Calculated properties

Calculations on Va_Bi× (site 2 of 2) in RuAgBi2O6 [R3] (30 atoms/cell) with r2SCAN+D3(BJ) yield a net μ_spin per cell of 6 μ_B and a largest atomic spin magnetic moment of 1.435 μ_B. With DFT-PBEsol, we obtain for Se substituting for Cl in Cs2PuCl6 [P-3m1] (1 in 18) a net μ_spin per cell of 11 μ_B and a largest atomic spin magnetic moment of 3.953 μ_B. Calculations on Va_La× in LaYCN2O2 [P3m1] (28 atoms/cell) with DFT (LDA) yield a net μ_spin per cell of 2.987 μ_B and a largest atomic spin magnetic moment of 0.604 μ_B. Calculations on a neutral As vacancy (next to 2 Ga and 2 In) in In3Ga3P4As2 [Pmm2] (24-atom cell) with DFT-HSE06 (remark: doubtful) yield a net μ_spin per cell of 0.000 μ_B and a largest atomic spin magnetic moment of 0.000 μ_B. With LDA (VWN), we obtain for Va_Zr× in ZrFe2Si [Fm-3m] (32 atoms/cell) (remark: doubtful: the moment doesn't fit the electron count, so bands are partly filled on this k-mesh) a net μ_spin per cell of 8.686 μ_B and a largest atomic spin magnetic moment of 1.239 μ_B. With DFT-PBEsol, we obtain for Va_F× (site 4 of 4) in KSb4F13 [I-4] (36 atoms/cell) a net μ_spin per cell of 1 μ_B and a largest atomic spin magnetic moment of 0.169 μ_B. Calculations on Va_Cd× (site 5 of 5) in Cd5ZnS5Te [P3m1] (36 atoms/cell) with DFT-r2SCAN (remark: doubtful) yield a net μ_spin per cell of 0.125 μ_B and a largest atomic spin magnetic moment of 0.026 μ_B. With DFT-HSE06, we obtain for O substituting for F in SrMoF6 [R-3] (16.7% O) a net μ_spin per cell of 1 μ_B and a largest atomic spin magnetic moment of 0.536 μ_B. With WC, we obtain for Au_Pb (site 2 of 2) in PZT 50/50 [R3m] (on 1 of 8 sublattice sites) a net μ_spin per cell of 1 μ_B and a largest atomic spin magnetic moment of 0.433 μ_B. Calculations on Va_P× in LaPSe [Pnma] (24 atoms/cell) with DFT-r2SCAN yield a net μ_spin per cell of 0.994 μ_B and a largest atomic spin magnetic moment of 0.128 μ_B. Calculations on Pb_In (site 2 of 2) in KInCl3 [R-3] (Pb doping level: 25%) with DFT (LDA) (remark: doubtful: the moment doesn't fit the electron count, so bands are partly filled on this k-mesh) yield a net μ_spin per cell of 0.659 μ_B and a largest atomic spin magnetic moment of 0.150 μ_B. Calculations on Bi substituting for Te (site 2 of 4) in Cd7Se3Te4 [R3m] (1 in 12) with r2SCAN+D3(BJ) (remark: doubtful: the moment doesn't fit the electron count, so bands are partly filled on this k-mesh) yield a net μ_spin per cell of 0.556 μ_B and a largest atomic spin magnetic moment of 0.148 μ_B. With HISS, we obtain for Va_Se× (site 1 of 4) in RbCrSnSe4 [Pm] (28 atoms/cell) a net μ_spin per cell of 12 μ_B and a largest atomic spin magnetic moment of 3.282 μ_B. Calculations on As_Se (site 1 of 2) in SrCa5Se6 [C2/m] (on 1 of 18 sublattice sites) with r2SCAN+rVV10 yield a net μ_spin per cell of 1 μ_B. With MGGAC, we obtain for Au_Mg (site 2 of 3) in Mg3MoO6 [R3] (Au doping level: 8.33%) a net μ_spin per cell of 1.002 μ_B and a largest atomic spin magnetic moment of 0.542 μ_B. With Hartree-Fock, we obtain for Al_Pb (site 1 of 2) in MgPb2SnTe4 [P2/m] (on 1 of 8 sublattice sites) (remark: doubtful: a missing or small moment may come from starting with too little spin, or none) a net μ_spin per cell of 0.000 μ_B and a largest atomic spin magnetic moment of 0.000 μ_B. With PBEsol+U, we obtain for Ni_Mn in barium manganese fluoride [Cmc21] (on 1 of 4 sublattice sites) (remark: not the ground state) a net μ_spin per cell of 17 μ_B and a largest atomic spin magnetic moment of 4.686 μ_B. With DFT-r2SCAN, we obtain for Va_Sn× in ZrSn2O6 [P-31m] (27 atoms/cell) a net μ_spin per cell of 4 μ_B and a largest atomic spin magnetic moment of 0.483 μ_B. Calculations on a neutral Hg vacancy in CdHgGeSe4 [I-4] (35-atom cell) with DFT-r2SCAN yield a net μ_spin per cell of 2 μ_B and a largest atomic spin magnetic moment of 0.284 μ_B. Calculations on Cr_Ti (site 4 of 5) in Hf2ZrTi5N8 [R3m] (Cr doping level: 20%) with DFT-HSE06 yield a net μ_spin per cell of 2.267 μ_B and a largest atomic spin magnetic moment of 2.354 μ_B. Calculations on Ga_Co (next to 8 Co) in Fe3Co5 [R-3m] (on 1 of 20 sublattice sites) with DFT-r2SCAN (remark: doubtful) yield a net μ_spin per cell of 70.2 μ_B. Calculations on P_O in CuBiO2 [Immm] (on 1 of 16 sublattice sites) with PBEsol+D3(BJ) (remark: doubtful: the moment doesn't fit the electron count, so bands are partly filled on this k-mesh) yield a net μ_spin per cell of 0.760 μ_B and a largest atomic spin magnetic moment of 0.135 μ_B. Calculations on Bi_Te (next to 3 Hg and 1 Zn) in MgHg2ZnTe4 [R3m] (on 1 of 16 sublattice sites) with DFT-PBEsol (remark: doubtful: the moment doesn't fit the electron count, so bands are partly filled on this k-mesh) yield a net μ_spin per cell of 0.630 μ_B and a largest atomic spin magnetic moment of 0.099 μ_B. With DFT-r2SCAN, we obtain for Mg_Ge in germanium disulfide [I-42d] (on 1 of 10 sublattice sites) a net μ_spin per cell of 2 μ_B and a largest atomic spin magnetic moment of 0.229 μ_B. With r2SCAN+D3(BJ)-ATM, we obtain for Ag_i× in KAgCl3 [C2/c] (30 atoms/cell) (remark: doubtful) a net μ_spin per cell of 1 μ_B. Calculations on Cu substituting for Cd (site 6 of 7) in Cd7S2Te5 [R3m] (1 in 21) with DFT-r2SCAN (remark: doubtful: the moment doesn't fit the electron count, so bands are partly filled on this k-mesh) yield a net μ_spin per cell of 0.529 μ_B and a largest atomic spin magnetic moment of 0.124 μ_B. With rVV10, we obtain for Br_Te (site 2 of 4) in TiMo2Se2Te4 [P3m1] (on 1 of 16 sublattice sites) a net μ_spin per cell of 1 μ_B and a largest atomic spin magnetic moment of 0.197 μ_B. With r2SCAN+rVV10, we obtain for Bi_Ca in alpha-calcium fluoride (on 1 of 8 sublattice sites) a net μ_spin per cell of 1 μ_B and a largest atomic spin magnetic moment of 0.309 μ_B. Calculations on Va_Cd× (site 1 of 2) in ordered Cd0.75Zn0.25S [Amm2] (32 atoms/cell) with DD-RSH-CAM yield a net μ_spin per cell of 2 μ_B and a largest atomic spin magnetic moment of 0.359 μ_B. Calculations on Mo_As (6-fold site) in α-arsenic tritelluride (Mo doping level: 12.5%) with rev-vdW-DF2 (remark: doubtful: the moment doesn't fit the electron count, so bands are partly filled on this k-mesh) yield a net μ_spin per cell of 2.781 μ_B and a largest atomic spin magnetic moment of 1.834 μ_B. Calculations on Re_Ta in gadolinium tantalate [P2/c] (on 1 of 4 sublattice sites) with DFT-r2SCAN yield a net μ_spin per cell of 30 μ_B and a largest atomic spin magnetic moment of 6.763 μ_B. Calculations on Ag_Al in rocksalt aluminum nitride (on 1 of 27 sublattice sites) with r2SCAN+D3(BJ)-ATM yield a net μ_spin per cell of 2 μ_B and a largest atomic spin magnetic moment of 0.666 μ_B.